Computed values

| Formula | Space group | Theory | L* (CIELAB colour) | CIE a* | b* | CIELAB chroma |
|---|---|---|---|---|---|---|
| Hf6RuZn | I4/mmm | DFT (r2SCAN) | 80 | 1 | 4 | 4 |